First-principles data

Within hybrid DFT (HSE06), the (010) surface of BaMg2Ti2O7 in Imm2 (ending in TiO2 over O, from the bulk band edges) is found to have a conduction band minimum below the vacuum level of 2.68 eV.
Within DFT (r2SCAN), BCuSSe(110) surface in I2$_{1}$2$_{1}$2$_{1}$ (terminated by S over CuB, from the bulk band edges) is found to have a conduction band minimum below the vacuum level of 3.36 eV.
Within r2SCAN+rVV10, C$_{8}$H$_{6}$Br$_{2}$CdN$_{4}$(011) surface in Cmcm (terminated by 2 H over 4 H, from the bulk band edges) is found to have a conduction band minimum below the vacuum level of 4.50 eV.
Within hybrid DFT (HSE06), F$_{6}$NiPb(01$\bar{1}$2) surface in R$\bar{3}$ (terminated by F over 2 F, from the bulk band edges) is found to have a conduction band minimum below the vacuum level of 7.20 eV.
AgMo$_{3}$O$_{14}$P$_{2}$(10$\bar{1}$) surface in P2$_{1}$/m (terminated by O over MoO$_{3}$, from the bulk band edges) was studied in hybrid DFT (HSE06), where its conduction band minimum below the vacuum level equals 5.12 eV.
H$_{7}$K$_{2}$O$_{9}$P$_{3}$(001) surface in P$\bar{1}$ (terminated by KO$_{2}$ over K, from the bulk band edges) was studied in DFT (r2SCAN), where its conduction band minimum below the vacuum level equals 0.09 eV.
Within hybrid DFT (HSE06), H$_{2}$O$_{3}$PRb(100) surface in P2$_{1}$/c (terminated by H over P, O, RbO and O, from the bulk band edges) is found to have a conduction band minimum below the vacuum level of -0.29 eV.
Within DFT (r2SCAN), the (010) surface of Ag3PS4 in Pmn21 (ending in 2 S over 2 Ag, from the bulk band edges) is found to have a conduction band minimum below the vacuum level of 4.17 eV.
Within DFT (r2SCAN), O$_{9}$YZr$_{4}$(203) surface in P1 (terminated by ZrO over O, from the bulk band edges) is found to have a conduction band minimum below the vacuum level of 2.23 eV.
O$_{6}$Si$_{2}$W(11$\bar{1}$) surface in C2/c (terminated by O over Si, from the bulk band edges) was studied in hybrid DFT (HSE06), where its conduction band minimum below the vacuum level equals 4.97 eV.
O$_{6}$WY$_{2}$(010) surface in P2$_{1}$2$_{1}$2$_{1}$ (terminated by Y over O, from the bulk band edges) was studied in DFT (r2SCAN), where its conduction band minimum below the vacuum level equals 3.29 eV.
Ru$_{3}$Sb$_{2}$Zr$_{2}$(10$\bar{1}$1) surface in R3m (terminated by half a layer of Sb over Zr, from the bulk band edges) was studied in hybrid DFT (HSE06), where its conduction band minimum below the vacuum level equals 2.50 eV.
Within r2SCAN+rVV10, CdTe$_{3}$Zn$_{2}$(33$\bar{1}$) surface in Cc (terminated by CdTe3Zn2 over CdTe3Zn2, from the bulk band edges) is found to have a conduction band minimum below the vacuum level of 3.86 eV.
Ba$_{4}$O$_{10}$PtTi$_{2}$(010) surface in Cmce (terminated by BaO over Ti, from the bulk band edges) was studied in hybrid DFT (HSE06), where its conduction band minimum below the vacuum level equals 0.41 eV.
Bi$_{2}$BrO$_{4}$Tb(001) surface in P4/mmm (terminated by half a layer of Br over Bi, from the bulk band edges) was studied in DFT (r2SCAN) (remark: 4f levels left out), where its conduction band minimum below the vacuum level equals 5.23 eV.
ordered CuAlTe$_{1.5}$S$_{0.5}$(001) surface in C2 (terminated by Te over Al, from the bulk band edges) was studied in r2SCAN+rVV10, where its conduction band minimum below the vacuum level equals 3.75 eV.
Within hybrid DFT (HSE06), Ge$_{3}$S$_{2}$Se(10$\bar{2}$) surface in P2$_{1}$/m (terminated by Ge over GeS, from the bulk band edges) is found to have a conduction band minimum below the vacuum level of 3.74 eV.
The (001) surface of CaMgGe2O6 in C2/c (ending in O over O, O and Ge, from the bulk band edges) was studied in hybrid DFT (HSE06), where its conduction band minimum below the vacuum level equals 2.06 eV.
Br$_{3}$Sm(021) surface in Cmcm (terminated by Br over Sm, from the bulk band edges) was studied in r2SCAN+rVV10 (remark: 4f levels left out), where its conduction band minimum below the vacuum level equals 4.22 eV.
BaS$_{4}$W(001) surface in P2$_{1}$/c (terminated by S over S and S, from the bulk band edges) was studied in hybrid DFT (HSE06), where its conduction band minimum below the vacuum level equals 4.23 eV.
Within hybrid DFT (HSE06), the (10-2) surface of MnFeF5 in C2/c (ending in F over MnFeF3, from the bulk band edges) is found to have a conduction band minimum below the vacuum level of 4.44 eV.
Within DFT (r2SCAN), cubic FeSe$_{2}$(110) surface (terminated by half a layer of Se over FeSe and Se, from the bulk band edges) is found to have a conduction band minimum below the vacuum level of 4.94 eV.
Within hybrid DFT (HSE06), Au$_{2}$P$_{4}$Sr(013) surface in Fddd (terminated by P over P and SrAu$_{2}$, from the bulk band edges) is found to have a conduction band minimum below the vacuum level of 4.04 eV.
Cu$_{2}$MgSe$_{3}$SiTe(110) surface in Cm (terminated by half a layer of Mg over Se, from the bulk band edges) was studied in hybrid DFT (HSE06), where its conduction band minimum below the vacuum level equals 4.30 eV.
Within hybrid DFT (HSE06), P$_{6}$Sn$_{2}$Sr$_{5}$(010) surface in Pbam (terminated by Sr over P, from the bulk band edges) is found to have a conduction band minimum below the vacuum level of 1.46 eV.
Within hybrid DFT (HSE06), the (01-18) surface of CuPt-ordered In2AsP in R3m (ending in In2AsP over In2AsP, from the bulk band edges) is found to have a conduction band minimum below the vacuum level of 4.47 eV.
The (001) surface of UNBr in P4/nmm (ending in Br over U, from the bulk band edges) was studied in hybrid DFT (HSE06), where its conduction band minimum below the vacuum level equals 3.76 eV.
Within DFT (r2SCAN), Li$_{2}$O$_{13}$Ti$_{6}$(20$\bar{1}$) surface in C2/m (terminated by Li (out of LiO) over O, O (out of LiO) and Ti, from the bulk band edges) is found to have a conduction band minimum below the vacuum level of 2.76 eV.
Within DFT (r2SCAN), F$_{7}$IrY(100) surface in P2$_{1}$/c (terminated by F over F, from the bulk band edges) is found to have a conduction band minimum below the vacuum level of 7.32 eV.
ordered AgGa$_{0.5}$Al$_{0.5}$Se$_{2}$(110) surface in I$\bar{4}$ (terminated by Se over AgAl, from the bulk band edges) was studied in hybrid DFT (HSE06), where its conduction band minimum below the vacuum level equals 4.33 eV.
Within hybrid DFT (HSE06), the (101) surface of HfZrO4 in I41md (ending in 2 O over 2 O and Hf3Zr, from the bulk band edges) is found to have a conduction band minimum below the vacuum level of 2.35 eV.
The (001) surface of AgCrF4 in P21/c (ending in F over F and AgCr, from the bulk band edges) was studied in hybrid DFT (HSE06), where its conduction band minimum below the vacuum level equals 3.88 eV.